First-principles data

Within HSE, Nb on Hf's site next to interstitial H in monoclinic HfO2 (P21/c) is found to have an E_bind (Nb_Hf^+ + H_i^+ ⇌ (Nb_Hf-H_i)^2+, positive means attraction) of -0.15 eV, an E_bind (Nb_Hf^0 + H_i^+ ⇌ (Nb_Hf-H_i)^+, positive means attraction) of 0.08 eV, an E_bind (Nb_Hf^+ + H_i^- ⇌ (Nb_Hf-H_i)^0, positive means attraction) of 0.87 eV, an E_bind (Nb_Hf^0 + H_i^- ⇌ (Nb_Hf-H_i)^-, positive means attraction) of 0.36 eV and an E_bind (Nb_Hf^- + H_i^- ⇌ (Nb_Hf-H_i)^2-, positive means attraction) of -0.12 eV.
A defect pair of phosphorus on the silicon site and carbon on the oxygen site in low quartz (SiO2) was studied in HSE (remark: C_O–P_Si(-1) is lower with its parts further apart), where its E_bind (C_O^2- + P_Si^+ ⇌ (C_O-P_Si)^-, positive means attraction) equals 3.10 eV.
Within r²SCAN, a defect pair of yttrium on the zirconium site and yttrium on the hafnium site in ordered Hf0.5Zr0.5O2 (Pc, No. 7) (atomically ordered alloy) is found to have an E_bind (Y_Hf^0 + Y_Zr^0 ⇌ (Y_Hf-Y_Zr)^0, positive means attraction) of -0.07 eV and an E_bind (Y_Hf^- + Y_Zr^- ⇌ (Y_Hf-Y_Zr)^2-, positive means attraction) of -0.12 eV.
Ca on Zr's site next to Si on Zr's site in monoclinic ZrO2 (P21/c) was studied in HSE (remark: the host may rearrange around Ca_Zr–Si_Zr(0); the host may rearrange around Ca_Zr(0)), where its E_bind (Fermi level at the host's own trapped hole's level, positive means attraction) equals 0.61 eV and its E_bind (neutral defects, positive means attraction) equals 1.19 eV.
Within HSE, a defect pair of nitrogen on the oxygen site and fluorine on the oxygen site in sinoite (Si2N2O) (remark: F_O–N_O(-2) has rearranged away from the named sites) is found to have an E_bind (n-type limit, E_F = E_c, positive means attraction) of -0.41 eV.
A defect pair of hydrogen in an interstitial position and carbon on the oxygen site in β-Ga2O3 (C2/m, No. 12) was studied in PBE0 (remark: the host may rearrange around C_O(+2)), where its E_bind (C_O^2+ + H_i^+ ⇌ (C_O-H_i)^3+, positive means attraction) equals 0.21 eV.
Within r²SCAN, a defect pair of a vacant oxygen site and lanthanum on the aluminum site in alpha-Al2O3 (R-3c, No. 167) (remark: a lower state of La_Al–v_O(+3) may be missing) is found to have an E_bind (La_Al^+ + Va_O^2+ ⇌ (La_Al-Va_O)^3+, positive means attraction) of 2.01 eV.